When AgCuF6 (R-3) is calculated with PBEsol, the volume per atom is 13.4 A^3/atom.
We ran r2SCAN on KRhO2 (Fd-3m) (remark: doubtful) and found that its directional harmonic mean hole mass ⟨1/mh*⟩⁻¹ is 5.394 m0.
When VPtGe (P21/m) (+3% (100) biaxial strain) is calculated with r2SCAN, the volume per atom is 14.8 A^3/atom.
We ran PBEsol on K2Ba2GaBO6 (Cm) (remark: doubtful) and found that its directional harmonic mean hole mass ⟨1/mh*⟩⁻¹ is 4.794 m0.
When Hf2InGa (Amm2) is calculated with r2SCAN, the electronic DOS in a window of about ±0.2 eV centered on the Fermi energy is 0.516 states/eV per atom, the Fermi-surface average of vF is 6.009 10⁵ m/s, the isotropically averaged Drude plasma energy is 5.093 eV and the direction-averaged resistivity scaling figure of merit (ρ0λ) is 12.26 10⁻¹⁶ Ω m².
We ran r2SCAN on SrCaPbSnO6 (Pc) and found that its effective mass of electrons is 0.48 m0.
We ran r2SCAN on delafossite PdCoO2 and found that its electronic DOS in a window of about ±0.2 eV centered on the Fermi energy is 0.127 states/eV per atom.
When Ba2LiAuAs2 (P-6m2) is calculated with r2SCAN+SOC, the calculated E_gap is 0.00 eV.